Calculated properties

We ran r²SCAN on HSE06 geometries on a Cr substitutional on Ge in rutile germanium dioxide (charge +1, spin 1/2, about D2h symmetry, nucleus: Ge with 6 O at 1.86 to 1.90 Å, 2.89 Å from the atom with the most spin, mean of 2 alike) (remark: the isotropic part lacks core polarization) and found that its isotropic ⁷³Ge hyperfine constant is -29.7 MHz and its b(⁷³Ge) (hyperfine tensor with A∥ = a + 2b) is -0.79 MHz.

When a defect pair of a substitutional Bi atom and a lattice vacancy in germanium (at the measured lattice, charge 0, spin 1/2, about Cs symmetry, nucleus: Ge with 4 Ge at 2.45 to 2.48 Å, 2.48 Å from the atom with the most spin, mean of 2 alike) is calculated with PBEsol on HSE06 geometries (remark: probably depends on the cell's size; sensitive to the k-mesh; rough, as it's sensitive to the k-mesh; the isotropic part lacks core polarization), the isotropic ⁷³Ge hyperfine constant is -6.27 MHz and the b(⁷³Ge) (hyperfine tensor with A∥ = a + 2b) is -2.11 MHz.